crystal, case, method, remark, "shortest adsorbate–surface Cl–Cu distance (Cl of the adsorbate, Cu of the surface) [Å]", "shortest adsorbate–surface Mo–Cu distance (Mo of the adsorbate, Cu of the surface) [Å]", "vertical position of the precursor's Mo atom relative to the topmost non-hydrogen atom of the unperturbed layer, positive above [Å]", net Bader charge of the adsorbed molecule [e]
bare Cu(111), "MoCl5 adsorbed on a full inhibitor layer of ethanol (bound by EtOH → C2H5O* + ½ H2; 4.7 per nm²), less one molecule per cell,, 1.48 nm² cell", r2SCAN+rVV10, "the inhibitors move aside, over an unknown barrier", 2.35, 2.61, -0.9, -1.38